r²SCAN run on TiNbTa4 [F-43m], on the lattice of TiNbCr4 finished: mean distance to the nearest neighbour = 2.566 Å, mean distance from the Ta site to its 6 nearest neighbours = 2.428 Å
r²SCAN run on AlB5P5As [Pm], +2% uniaxial strain along [010] finished: lowest optical phonon at the zone centre (negative if imaginary) = 76.56 cm⁻¹
PBEsol run on ordered Sn0.5Ge0.25Si0.25 [P-6m2] finished: formation energy = 0.1 eV per atom
HSE12s run on BeZn5S4Te2 [P3m1] finished: calculated band gap = 1.4 eV
HSE06 run on MoTlOCl4 [C2], +0.75% biaxial strain in the (100) plane finished: largest spin moment on one atom = 0.862 μB
BEEF-vdW run on V4Cr [R-3m], at 12 GPa finished: density of states within about 0.2 eV of the Fermi level = 1.375 states/eV per atom
HISS run on VW [P21/m] finished: volume = 14 Å³ per atom
PBEsol run on VPtS3Te [P3m1] finished: calculated band gap = 0.0 eV
r²SCAN run on ordered CaSe0.8Te0.2 [I4/m] finished: formation energy = -2.2 eV per atom
HSE06+BSE run on SiGeN2O [P1], -0.75% biaxial strain in the (001) plane finished: refractive index at 589 nm with excitons = 2.006
PBEsol run on BaIn2Te4 [P4/nbm] finished: volume = 36 Å³ per atom
vdW-DF-cx run on Cs2LiInF6 [P-3m1], +1.5% shear strain between [11-20] and [0001] finished: calculated smallest direct gap = 5.742 eV
PBEsol run on Ti4NiPt3Ge4 [P-43m] finished: volume = 17 Å³ per atom
LDA run on AuCu2Zn [Pmmm] finished: mean Fermi velocity = 9.849 10⁵ m/s
SevenNet-0 (machine-learned potential) run on InGeAlTe3 [P3m1] finished: shear modulus (Hill average) = 16.71 GPa, Young's modulus (Hill average) = 42.63 GPa, elastic constant C11 = 64.27 GPa, elastic constant C12 = 20.31 GPa, elastic constant C13 = 22.33 GPa, elastic constant C33 = 36.37 GPa
r2SCAN+SOC run on molybdenum sesquioxide [R-3c], +1.5% uniaxial strain along [11-20], other dimensions held finished: calculated band gap = 0.0 eV
r²SCAN run on Rb2K2SrCa3Sb4 [Fmm2] (remark: doubtful) finished: electron effective mass = 0.70 electron masses
SevenNet-l3i5 (machine-learned potential) run on RhAg5 [P4/mmm] finished: formation energy = 0.1 eV per atom
HSE06+D3(BJ) run on tungstenite (tungsten disulphide) [P63/mmc], +1% biaxial strain in the (0001) plane finished: calculated smallest direct gap = 2.096 eV; vs experiment: unstrained WS2 (P63/mmc): smallest direct gap 1.98 eV (300 K, A exciton transition energy, exciton binding not added)
SevenNet-l3i5+D3(BJ) (machine-learned potential) run on LiZnPO4 [I-4] finished: lowest optical phonon at the zone centre (negative if imaginary) = 160.7 cm⁻¹
r²SCAN run on LuScCu4O8 [I-4] finished: formation energy = -1.9 eV per atom
r²SCAN run on Ta2WRu [Fm-3m] (remark: without LO-TO splitting) finished: highest zone-center phonon = 213 cm⁻¹
PBEsol run on Zn2PbSnS4 [P2/m] finished: calculated band gap = 0.0 eV
r²SCAN run on ZrTi2Ru3 [P4/mmm] finished: density of states within about 0.2 eV of the Fermi level = 0.245 states/eV per atom, Drude plasma energy (mean over directions) = 4.504 eV, Drude plasma energy (in the basal plane) = 4.564 eV, Drude plasma energy (along c) = 4.380 eV, resistivity times mean free path, ρλ (mean over directions) = 17.42 10⁻¹⁶ Ω m², resistivity times mean free path, ρλ (in the basal plane) = 17.22 10⁻¹⁶ Ω m²
vdW-DF3-opt2 run on PtPd2Cd [P4/mmm] finished: density of states within about 0.2 eV of the Fermi level = 0.890 states/eV per atom
LDA run on Y6Zn3HgIn2 [I4mm] finished: density of states within about 0.4 eV of the Fermi level = 0.785 states/eV per atom
PET-MAD-S 1.6 (machine-learned potential) run on BaScPd2Ga2 [P-3m1] finished: elastic constant C44 = 17.51 GPa, Poisson's ratio (Hill average) = 0.332, longitudinal speed of sound in a polycrystal = 3.788 km/s, transverse speed of sound in a polycrystal = 1.901 km/s, elastic Debye temperature = 226.4 K
r2SCAN+rVV10 run on WTe3Se8 [R-3m], at 2 GPa finished: volume = 26 Å³ per atom
PBEsol run on CdSc3O [Pm-3m] finished: bulk modulus = 107 GPa
r²SCAN run on Ni5Al3 [Im-3m] (remark: without LO-TO splitting) finished: highest zone-center phonon = 385 cm⁻¹
r²SCAN run on Ta3MoW4 [Cmmm] finished: volume = 17 Å³ per atom
r²SCAN run on Y2In2S [R-3m], +1% biaxial strain in the (0001) plane finished: strain normal to the (0001) plane = -0.667 %